Simulation summary

| compound | symmetry | method | result |
|---|---|---|---|
| 1 µm, 1×10¹⁵ cm⁻³ doped Ga<sub>2</sub>AsP layer | - | VASP (mBJ) | breakdown voltage 47.0 V; electrons' drift velocity at breakdown 0.571 10⁷ cm/s; field at which holes ionise 10⁴ times per cm 0.467 MV/cm |
| Ni<sub>5</sub>Al | P2/m | PBE | volume 11.3 Å³ per atom |